First-principles data

LaY3V4O16 (space group C222, No. 21) | r²SCAN (remark: signs depend on the cell's orientation) | Pockels coefficient (r41) -0.29 pm/V | Pockels coefficient (r52) -0.19 pm/V | Pockels coefficient (r63) -0.19 pm/V